BiCsMg2Te (Pnma) by HSE06+D3 => energy of formation -0.77 eV per atom